DFT results

formula & space group & theory & calculated minimum direct band gap [eV] \\
\hline
MgCdZn2S4 & P3m1, no. 156 & PBE0@PBE & 3.313 \\
GaSc3AlN5 & R3m & DFT-PBE & 1.551 \\